Computed values

HSE06+D3(BJ) predicts that an isolated sheet of TiMoSe4 (Cm, no. 8) (4 layers) has an electron work function of 5.95 eV. AM05 gives the (100) surface of Ta2Co2Al (P4/mbm) (13.6 Å film) an electron work function of 3.75 eV. DFT (LDA) predicts that a (010) thin film of Ce2Ru2Al (about 10 Å thick, with La for the outermost Ce) has an electron work function of 2.63 eV. DFT (PBEsol) gives the Y4Ru3Ni(100) surface (I4/mmm, no. 139) (7.1 Å film) an electron work function of 3.84 eV.